| Crystal | Case | Functional | Remark | Isotropic HFCC (11B) of the atom with the largest spin population, charge state +1 [MHz] |
|---|---|---|---|---|
| V_N+F near the h-BN/1L-MoS2 interface | 1.8 Å into the h-BN from interface 1 | HSE06+D3(BJ) | one site in one model; this method missed its lab check | 397.6 |